Simulation summary

crystal & symmetry & functional & result \\
\hline
FeTa$_2$B$_2$ & Immm & r2SCAN & interband imaginary permittivity ε″ at 3 eV 15; interband imaginary permittivity ε″ at 5 eV 11 \\
GdTa4O12 & Pm & r2SCAN & energy above the hull (EAH) 98 meV per atom; cohesive energy 7.17 eV/atom; volumetric mass density 7.69 g/cm3; SOC-corrected formation energy -3.057 eV/atom \\
Nb$_9$O$_{25}$As & C2 & HSE06 & calculated smallest valence-to-conduction band separation at the same k-point 3.84 eV; calculated electronic band gap E$_g$ with SOC included 3.73 eV \\
Ga$_3$CrSc$_2$ & P6$_3$/mmc & r2SCAN & Cr–Ga nearest-neighbor distance 2.60 Å; Sc–Ga nearest-neighbor distance 2.96 Å \\